Computed values

The reaction Cl(g) → Cl(surface) on clean Mo(110) surface after uptake of 10.7 Cl atoms/nm² (in-plane supercell area: 0.84 nm2) was studied in r2SCAN+rVV10 (remark: this method missed its lab check), where its average ΔE of reaction over the coverage range from zero to the present coverage equals -4.03 eV.
Within ωB97X-D3(BJ), gaseous Mo(acac)2⁻ (quartet, rearranged, anion of: bis(acetylacetonato)molybdenum) (remark: a ground state's spin is unsure) is found to have a minimum interatomic separation between Mo and O of 2.005 angstrom.
Within optB88-vdW//r2SCAN+rVV10, the reaction [C4H11O3Si]* + Ru(tmm)(CO)3 → [C4H11O3Si]Ru(tmm)(CO)2* + CO (Ru(tmm)(CO)3 = tricarbonyl(trimethylenemethane)ruthenium) at a full inhibitor layer of butyltrihydroxysilane (bound by Si(nBu)(OH)3 → SiC4H11O3* + H*; 2.8 per nm²), less one molecule per cell, on methylated amorphous SiO2 (a model of SiOCH), with 2.8 Si-CH3 and 1.4 OH per nm² (1.45 nm² cell) (remark: not checked against measurements; an unconfirmed saddle; one patch of a glass that a learned potential made; the slab may have a lower form) is found to have an E_TS − E(separated reactants) of 0.98 eV and an activation energy E_a referenced to the adsorbed state of 1.98 eV.
Within r²SCAN, an O atom (bonded to 1 In, 1 Ga and 1 Zn; 2.75 Å from the defect) at interstitial H (charge -1; as H on metal; nearest metals Zn at 1.6 Å, In at 2.1 Å, Zn at 2.8 Å, In at 3.0 Å and Ga at 3.3 Å) in InGaZnO₄ in the amorphous phase (remark: such values missed their lab check; a learned potential made the glass; usually not the lowest form at this charge) is found to have a ¹⁷O C_Q of 5.31 MHz and an EFG asymmetry parameter η of 0.16.
Within r2SCAN on r2SCAN+rVV10 geometries, the bare Re(0001) surface is found to have a vacuum work function of 5.02 eV.
Within r2SCAN ΔSCF on r2SCAN+rVV10 geometries, a C atom (in C2H4O2; bonded to 3 H and C) of reacted acetic acid (inserted into a surface Si-Si bond) on OH/H-terminated Si(100)-(2×1) (one of each per dimer, all OH on the same side of the dimer row) (at a coverage of 0.85/nm²) (remark: other products may be lower) is found to have an E_B(C 1s) (adsorbate-free surface E_vac = 0, calibrated to one experimental line) of 289.59 eV.
the second transition state in the aqueous cleavage of the Zn-O bond of Zn(OH)(H2O)2-OZn(OH)(H2O)2 (a cluster model of an oxide of In, Ga, Zn or Sn, such as IGZO or ITO) by HF2⁻ (3 further explicit waters, etchant at 1 mol/L, a path on which the metal first binds the new group; at this point: Zn-O forms and Zn-O breaks) was studied in ωB97M-V/SMD//B3LYP-D4, where its Zn–O(leaving group) Wiberg bond index equals 0.06, its q_IAO(central Zn) equals 1.56 e, its IAO-derived partial atomic charge on the O being displaced equals -1.13 e and its Zn-O Wiberg bond order (forming bond) equals 0.12.
An O atom (bonded to 2 In and 2 Zn at 1.91 to 2.28 Å) in a-In–Ga–Zn–O with cation ratio In:Ga:Zn = 2:1:1 (defect-free, melt-quenched sample 1) was studied in LAK on r2SCAN geometries (remark: such values missed their lab check; a learned potential made the glass; the sign means little, as η is near 1), where its ¹⁷O C_Q equals 2.15 MHz.
restructured clean β-Ga₂O₃(010) after a surface uptake of 7.3 HBr nm⁻² (in-plane supercell area: 1.37 nm2) was studied in r2SCAN+rVV10 (remark: a rebuilt layer, which a real surface needn't reach), where its average Bader charge on added Br atoms coordinated to 1 Ga equals -0.53 e and its d(Br-Ga), mean for added Br bonded to 1 Ga equals 2.347 angstrom.
The reaction CF3C2H4SH → C3H4F3S* + H* (by S-H scission) on amorphous Al₂O₃ with 7.2×10¹⁴ OH/cm² (supercell area 1.11 nm², p_gas = 10 Pa) was studied in transition-state theory on r2SCAN+rVV10 (remark: this method missed its lab check on sticking probabilities; a lower path may exist; one patch of a glass that a learned potential made; the slab has a lower form; with estimated vibrations), where its log10 of the attempt frequency for reaction from the adsorbed state in s⁻¹ at 250 °C equals 12.0 and its log10 of the forward rate constant from the adsorbed state (s⁻¹) at 250 °C equals 3.4.
SiH₃N(CH₃)₂* → SiH₂N(CH₃)₂* + H* on the Si-terminated (101̄1) surface of hexagonal MoSi₂ was studied in optB88-vdW//rev-vdW-DF2 (remark: not checked against measurements; the surface itself rearranges), where its surface reaction energy ΔE, each adsorbate in its own cell equals -1.08 eV.
A freestanding 1.71 nm thick membrane with (0001) surface orientation, made of hexagonal elemental ruthenium (Ru) in P6₃/mmc, no. 194 (8 atomic planes, ordered array of 7.9 H adatoms per nm² on the upper surface) was studied in PBEsol on rescaled r2SCAN geometries (remark: this method missed its lab check on elements' work functions), where its electron work function W, mean of the top and bottom sides equals 5.14 eV.
Within HSE, a C–vacancy defect pair (C_N–V_N) in beta-trisilicon tetranitride (charge -1, spin 1/2, on the N site with 3 Si at a mean 1.73 Å and the N site with 3 Si at a mean 1.74 Å, about Cs symmetry, nucleus: N with 3 Si at 1.72 to 1.77 Å, 4.22 Å from the atom with the most spin, mean of 2 alike) is found to have a nitrogen-14 hyperfine interaction tensor eigenvalue closest to zero of 7.31 MHz, a principal component of A(¹⁴N) with the second-largest magnitude of 7.36 MHz, a principal ¹⁴N hyperfine coupling constant of largest magnitude of 11.0 MHz and a core contribution to A_iso(¹⁴N) of -0.97 MHz.
Within r2SCAN+rVV10, m-phase HfO₂ with P21/c symmetry (pinned to the (001) surface mesh of the polar phase at 0% biaxial strain, own lowest-energy film orientation) is found to have a monoclinic cell angle of 98.7 degrees, a V/N_cation of 34.01 Å3 and an average biaxial film stress σ_f (compressive negative) of -0.6 GPa.
An O atom (bonded to 1 Al at 1.90 Å, 1 Ti at 1.92 Å and 1 Hf at 2.09 Å; bonded to the added Al; 1.5 Å into the amorphous HfO2 from the electrode's outer plane) at Al on N's site (0.7 Å outside the electrode's outer plane) in a stack of metal-insulator-metal stack (amorphous HfO₂, TiN(001) electrodes, O excess of 5.2 atoms/nm²) was studied in LAK ΔSCF on r2SCAN geometries (remark: atoms' shifts narrowly missed their lab check; one small model of the interface; the stack has a lower, rebuilt form; includes a wider rearrangement of the stack; atoms move off their sites), where its O 1s BE shift vs. the same atom without the defect equals 0.50 eV.
an Na atom occupying an Ta site in amorphous Ta₇₅Si₂₅ (mean value over the sites sampled) was studied in r²SCAN (remark: a learned potential made the glass), where its electrons lost by Na according to Bader charge analysis equals 0.71 e, its Bader region volume of the Na atom equals 6.7 Å3, its magnetic moment on Na equals 0.0 Bohr magnetons and its d_min(Na–X), X = any neighbouring atom equals 2.54 angstrom.
An ordered monolayer of the phosphonic acid C18H39O3P (R-PO(OH)2 → RPO3H* + ½ H2, R = octadecyl) on bare Cu(100) (4.51 molecules per nm², 2 per cell) was studied in r2SCAN+rVV10 on rev-vdW-DF2 geometries (remark: not checked against measurements), where its per-molecule reaction energy ΔE_r (from the uncoated surface and gaseous reactant, ΔE_r < 0 favorable) equals -3.55 eV and its bare-surface work function Φ_0 equals 4.65 eV.
Within transition-state theory on ωB97M-V//PBE0-D3(BJ), the gas-phase reaction Si(iPr)(OMe)3 → SiH(OMe)3 + propene (remark: not checked against measurements) is found to have a base-10 logarithm of the high-pressure limiting rate constant (in s⁻¹) at 200 °C of -26.0, a base-10 logarithm of the high-pressure limiting rate constant (in s⁻¹) at 300 °C of -19.3 and a base-10 logarithm of the high-pressure limiting rate constant (in s⁻¹) at 400 °C of -14.5.
Within r2SCAN+rVV10, a 5-layer stack of MoS2 in AbA BaB AcA CaC AcA stacking (stacking sequence read from the bottom up, capital letters denote anions) (remark: not checked against measurements) is found to have an average electrostatic potential at the atoms of layer 5 relative to those of layer 4 (layers numbered from the bottom) of -7.5 mV and a transferred electron density Δn from layer 4 (lower) to layer 5 (upper) of 0.07 ×10¹² cm⁻².
Within harmonic transition-state theory on optB88-vdW//rev-vdW-DF2, the fragmentation of adsorbed SiF₃CH₃ into CH₃ and SiF₃ adspecies on Si-terminated TiSi₂(111), Strukturbericht C54 (remark: the same calculation in rev-vdW-DF2 missed its lab check on barriers) is found to have a log10 k_f(200 °C) in s⁻¹ of -5.6, a log10 k_f(300 °C) in s⁻¹ of -2.6, a log10 k_f(400 °C) in s⁻¹ of -0.5, a log10 k_b (s⁻¹ per site, unit coverages) at 300 °C of -0.8 and a log10 of the reactive sticking probability at 300 °C of -15.3.
Within transition-state theory on optB88-vdW//r2SCAN+rVV10, the reaction O-H* + Ru(cymene)(chd) → O-Ru(cymene)(chd·H)* (Ru(cymene)(chd) = (1,3-cyclohexadiene)(p-cymene)ruthenium) on amorphous TiO₂ with 4.1×10¹⁴ OH/cm² (supercell area 1.46 nm², p_gas = 10 Pa) (remark: r2SCAN+rVV10 missed its lab check on sticking probabilities; a lower path may exist; one patch of a glass that a learned potential made) is found to have an Arrhenius activation energy E_a with the adsorbed state as initial state, T = 250 °C of 0.34 eV, a log10 of the forward rate constant from the adsorbed state (s⁻¹) at 250 °C of 8.4, a log10(k_rev/s⁻¹) at 250 °C of 5.4 and a log10 of the site-normalised forward rate (s⁻¹) at 250 °C, reverse step neglected of 4.1.
The reaction C6H6N* + H2 → aniline + H* at a full inhibitor layer of aniline (bound by aniline → C6H6N* + ½ H2; 2.0 per nm²) on pristine Co(0001) (1.47 nm² periodic slab model) was studied in rev-vdW-DF2//r2SCAN+rVV10 (remark: r2SCAN+rVV10 missed its lab check on layers' densities and losses), where its E_TS − E(separated reactants) equals 0.34 eV, its maximum activation energy from any minimum along the reaction path equals 0.34 eV, its energy change of reaction from isolated reactants to adsorbed products equals -0.77 eV, its reaction energy from the separated reactants to the separated products equals 0.56 eV and its product desorption energy equals 1.32 eV.